Computed values

* V2WRe (Fm-3m): PET-OMat-S (machine-learned potential) volume 14.3 Å³/atom
* Ta2NbSi6 (C222): SevenNet-l3i5 (machine-learned potential) volume 14.7 Å³/atom